Calculated properties

crystal; space group; system; theory; remark; result
ionizing electron–Mo(C2H4)(CO)3 collision in the gas phase that yields the Mo(CO)3 cation, a neutral C2H4 fragment and 2 free electrons; -; -; CCSD(T)//ωB97X-D3(BJ); not checked against measurements; 0 K thermochemical limit for the reaction 9.34 eV
amorphous In-Zn-O with In:Zn = 1:3; -; "O atom (bonded to 1 In and 3 Zn; 3.49 Å from the defect) at an O vacancy (charge 0; the missing O was bonded to 2 In and 1 Zn; nearest metals In at 2.0 Å, In at 2.1 Å, Zn at 2.6 Å, Zn at 2.8 Å and Zn at 3.4 Å)"; r²SCAN; "such values missed their lab check; a learned potential made the glass; it may ionize in a larger cell; the sign means little, as η is near 1"; "NQCC C_Q for ¹⁷O 2.30 MHz; quadrupolar asymmetry parameter ηQ 1"
Si–O bond cleavage in Si(OH)2F-OSiH3 (a cluster model of SiO2) by H3PO4 in aqueous solution; -; extra explicit waters: 6, etchant: 1 M, mechanism: associative; ωB97M-V/SMD//B3LYP-D4; "this method missed its lab check; the change with temperature is unreliable"; "effective activation Gibbs energy at 80 °C (maximum rise above the lowest preceding minimum, reactants included) 75.2 kJ mol⁻¹; base-10 logarithm of the per-bond Eyring rate in s⁻¹ at 80 °C and an etchant concentration of 1 mol L⁻¹ 1.7; effective activation Gibbs energy at 160 °C (maximum rise above the lowest preceding minimum, reactants included) 92.9 kJ mol⁻¹; base-10 logarithm of the per-bond Eyring rate in s⁻¹ at 160 °C and an etchant concentration of 1 mol L⁻¹ 1.8"
diamond-cubic Ge; Fd-3m; Ga on Ge's site next to N on Ge's site, at the measured lattice, charge -1, spin 1/2, about C3v symmetry, nucleus: Ge with 4 Ge at 2.45 to 2.47 Å, 6.36 Å from the atom with the most spin, mean of 6 alike; PBEsol on HSE06 geometries; "the cell is far too small for this state; sensitive to the k-mesh; the isotropic part lacks core polarization"; "⁷³Ge isotropic HF parameter a -15.8 MHz; anisotropic ⁷³Ge hyperfine coupling constant b (A∥ = a + 2b) -0.33 MHz"
adsorbed OOH on Ir(111) with preadsorbed O at 9.7 atoms/nm²; -; slab area 1.03 × 10⁻¹⁴ cm² per cell; rev-vdW-DF2; "this method missed its lab check on clean surfaces; the layer rearranges into a higher form than its reference, and a lower one may exist; an adsorbed state may be short-lived; the search may have missed a lower arrangement of the layer"; change in adsorption energy relative to the clean surface (positive = weaker binding) 0.42 eV
bare bixbyite In2O3(111); -; recoil ejection of In from the surface, 25° off-normal (outward) kick at a random open azimuth to the In with 5 In-O bonds to the surface, height 0.87 Å below the highest atom, 17.47 eV, one trajectory, 1.78 nm² cell, 0 K; r2SCAN molecular dynamics; -; "F_restoring on In at t = 88.96 fs 1.98 eV/Å; F_restoring on In at t = 108.15 fs 1.76 eV/Å; F_restoring on In at t = 125.82 fs 1.38 eV/Å; F_restoring on In at t = 146.82 fs 0.95 eV/Å; F_restoring on In at t = 170.82 fs 0.35 eV/Å"
rutile GeO2 (P42/mnm) with Hf/(Hf+Ge) = 2.08% (7.5×10²⁰ cm⁻³); -; periodic array of neutral dopants, at the undoped r2SCAN lattice, site symmetry mmm; r²SCAN; not checked against measurements; "mean nearest-neighbour distance of hafnium 2.019 angstrom; Hf displacement from the substitutional site 0.00 angstrom; ⟨dNN⟩ of the replaced atom in the pure host 1.888 angstrom"
boron arsenide; F-43m; He interstitial at the (111) CTB, twin formed by rotation, charge 0, measured from the bulk ground-state site; HSE06 on r2SCAN geometries (VASP); not checked against measurements; site energy at 0.1 Å from the fault center toward the anion face, next to 3 B and 3 As -0.414 eV